r2SCAN run on ThTlTe2Br (P21/m) finished: calculated E_g (direct) = 1.929 eV